DFT results

With HSE12, we obtain for UNi₆Ge₆ in P6/mmm an electronic DOS in a window of about ±0.4 eV centered on the Fermi energy of 0.157 states/eV per atom, an electron spin polarization in an energy window around E_F of 5.36 % and a maximum spin magnetic moment on a single atom of 1.841 μ_B.